Within a learned potential, on a structure that the potential relaxed and DFT didn't, Mg₃MnAl₅ (P-3m1) is found to have a V_MLIP (MLIP-relaxed geometry, not DFT-relaxed) of 17.51 Å3/atom, a formation energy from a machine-learning potential on its own relaxed structure without DFT relaxation of -0.068 eV atom⁻¹ and an energy relative to competing phases from a machine-learning potential, on a geometry optimized with the potential but not with DFT of 49 meV per atom.
Within r2SCAN, the WCoB (112) surface (Pnma) (non-spin-polarized) is found to have an electron work function of 4.9 eV.
LiNbO3-type ZnSnO3 (R3c) was studied in r2SCAN+rVV10, where its volume per atom equals 11 Å3/atom.
NaLiLu₂(NO₃)₈ (P1) was studied in HSE06, where its theoretical direct band gap equals 5.39 eV, its crystallographic density Dx equals 2.40 g/cm^3 and its energy above the convex hull of competing phases equals -1 meV per atom.
Pt₃Se₂ (P-3m1) was studied in r2SCAN+rVV10, where its ΔEf equals -0.1 eV atom⁻¹.
B4CN4 (P-3m1) was studied in r2SCAN+rVV10, where its net spin moment equals 0.0 μB per atom.
Within r2SCAN, Eu₃Hf₃Sb₄ (C2/m) is found to have a crystallographic density Dx of 8.42 g/cm^3, an energy above the convex hull of competing phases of 115 meV per atom, an E_coh per atom of 4.41 eV atom⁻¹ and a DOS(EF) of 0.82 per eV per atom.
MgZn2-type CeOs₂ was studied in r2SCAN, where its volume per atom equals 18 Å3/atom.
Within r2SCAN, ScIn₃O₃ (Cm) is found to have a ΔEf of -1.9 eV atom⁻¹.
FeAlSb (P4/nmm) was studied in r2SCAN+rVV10, where its crystallographic density Dx equals 6.30 g/cm^3, its energy above the convex hull of competing phases equals 99 meV per atom, its E_coh per atom equals 3.91 eV atom⁻¹ and its DOS(EF) equals 0.42 per eV per atom.
Li₄Pb₃Ni₃Nb₂O₁₆ (C2/m) was studied in r2SCAN+U, where its ΔEf equals -1.8 eV atom⁻¹.
The (331) surface of Ti2MnCo (Fm-3m) was studied in r2SCAN, where its surface energy σ equals 2.4 J m⁻².
Within r2SCAN, Ca₂GaSnN₃ (Pnma) is found to have a volume per atom of 15 Å3/atom.
Nb₆Mn₆Ge₃SiBAs (P3) (double counting: fixed, bands: r2scan, kelvin: 600) was studied in r2SCAN+DMFT at 600 K with a fixed double counting, where its minimum of the magnetic-ion character at the VBM and at the CBM (DMFT, 0 if gapless or if the gap is set by a wide band) equals 0.00 %.
Within r2SCAN+rVV10, Nb₂MoO₇ (P2₁/c) is found to have a crystallographic density Dx of 5.63 g/cm^3, an energy above the convex hull of competing phases of 2 meV per atom, an E_coh per atom of 6.65 eV atom⁻¹ and a DOS(EF) of 0.05 per eV per atom.
NbFeNiAs (P42/mmc) was studied in r2SCAN+rVV10, where its crystallographic density Dx equals 8.70 g/cm^3, its energy above the convex hull of competing phases equals 238 meV per atom, its E_coh per atom equals 5.14 eV atom⁻¹ and its DOS(EF) equals 0.18 per eV per atom.
FeNi₄SbTe₂ (Pc) was studied in r2SCAN, where its volume per atom equals 19 Å3/atom.
Mg₅VO₆ (P4/mmm) was studied in r2SCAN, where its volume per atom equals 9 Å3/atom.
Na15BaIn4O9F11 (Cm) was studied in r2SCAN, where its ΔEf equals -2.5 eV atom⁻¹.
ZrVZn (P4mm) was studied in r2SCAN, where its ΔEf equals -0.2 eV atom⁻¹.
Within r2SCAN, NdRuSi₂ (P2₁/m) (remark: 4f moments left out) is found to have a net spin moment of 0.0 μB per atom.
Ti₂Co₃CuGa₂ (Pn-3m) (double counting: fixed, bands: pbesol, kelvin: 600) was studied in PBEsol+DMFT at 600 K with a fixed double counting, paramagnetic, where its DMFT bandgap Eg in the PM phase equals 0.0 eV, its DFT+DMFT mass enhancement factor equals 1.69, its DMFT electronic specific heat coefficient per formula unit equals 31.9 mJ/(mol K²), its maximum single-axis long-lived local moment of the paramagnetic phase from DMFT equals 0.38 Bohr magnetons and its highest DMFT-calculated instantaneous local moment along the quantization axis equals 1.59 Bohr magnetons.
Within HSE06, Se2S (C2) is found to have a theoretical VBM–CBM gap of 2.0 eV.
Within r2SCAN, Ge3SiO8 (Cmmm) is found to have a G-modulus of 165 GPa and an elastic modulus (E) of 410 GPa.